Task: estimate the DFT-r2SCAN result for NaEuTl₂ (space group Fm3̄m).
Answer: n(Eu 5d) per atom summed over filled states 1.8, mean energy of the filled europium 5d states measured from the Fermi level -2.52 eV, n(Eu 4f) per atom summed over filled states 6.8, mean energy of the filled europium 4f states measured from the Fermi level -0.39 eV, n(Tl 6s) per atom summed over filled states 1.4 and mean energy of the filled thallium 6s states measured from the Fermi level -6.42 eV

Task: estimate the r2SCAN+rVV10 result for GaBr₂F (space group Pnna).
Answer: n(F 2p) per atom summed over filled states 5.5 and occupied F 2p band center relative to the valence band maximum -4.99 eV

Q: What does DFT-r2SCAN give for CeReH₉ (space group P6₃/mmc)?
A: The n(H 1s) per atom summed over filled states is 1.1 and the mean energy of the filled hydrogen 1s states measured from the Fermi level is -6.19 eV.

Task: estimate the DFT-r2SCAN result for ScPd5Ge (space group P4/mmm).
Answer: n(Sc 3d) per atom summed over filled states 1.7, mean energy of the filled scandium 3d states measured from the Fermi level -2.53 eV, n(Pd 4d) per atom summed over filled states 9.3, mean energy of the filled palladium 4d states measured from the Fermi level -2.97 eV, n(Ge 4s) per atom summed over filled states 1.4 and mean energy of the filled germanium 4s states measured from the Fermi level -9.40 eV

Task: estimate the DFT-r2SCAN result for Fe3Rh2Pt3 (space group Immm).
Answer: n(Fe 3d) per atom summed over filled states 6.5, mean energy of the filled iron 3d states measured from the Fermi level -3.57 eV, n(Rh 4d) per atom summed over filled states 8.3, mean energy of the filled rhodium 4d states measured from the Fermi level -2.70 eV, n(Pt 5d) per atom summed over filled states 9.0 and mean energy of the filled platinum 5d states measured from the Fermi level -3.78 eV

Q: What does DFT-r2SCAN give for Zr₂Zn₂Al (space group P4/mbm)?
A: The n(Zr 4d) per atom summed over filled states is 3.3, the mean energy of the filled zirconium 4d states measured from the Fermi level is -1.82 eV, the n(Zn 3d) per atom summed over filled states is 9.9, the mean energy of the filled zinc 3d states measured from the Fermi level is -7.54 eV, the n(Al 3p) per atom summed over filled states is 2.9 and the mean energy of the filled aluminum 3p states measured from the Fermi level is -2.76 eV.

Task: estimate the DFT-r2SCAN result for HfTa₂Ru₃ (space group Cmmm).
Answer: n(Hf 5d) per atom summed over filled states 2.9, mean energy of the filled hafnium 5d states measured from the Fermi level -3.61 eV, n(Ta 5d) per atom summed over filled states 3.7, mean energy of the filled tantalum 5d states measured from the Fermi level -3.68 eV, n(Ru 4d) per atom summed over filled states 7.3 and mean energy of the filled ruthenium 4d states measured from the Fermi level -3.57 eV

Task: estimate the r2SCAN+rVV10 result for Ag2Sc2NpSe6 (space group C2/m).
Answer: n(Ag 4d) per atom summed over filled states 9.8, occupied Ag 4d band center relative to the valence band maximum -3.50 eV, n(Sc 3d) per atom summed over filled states 1.6, n(Np 6d) per atom summed over filled states 2.4, n(Np 5f) per atom summed over filled states 4.0 and occupied Np 5f band center relative to the valence band maximum -0.81 eV